crystal  space group  system  method  volumetric mass density [g/cm3]  total DOS at the Fermi energy [per eV per atom]
tetragonal Sm$_{5}$TlGa$_{2}$  I4/mcm, #140  ISPIN = 1  r2SCAN  8.10  0.772